We ran r2SCAN+U on Cu4FeTiO6 [P1] and found that its theoretical density is 5.47 g/cm3 and its energy relative to the most stable decomposition products is 26 meV/atom.
We ran DFT-HSE06 on MgAl2SiN4 [Pc] and found that its mean atomic volume is 10.5 Å³/atom.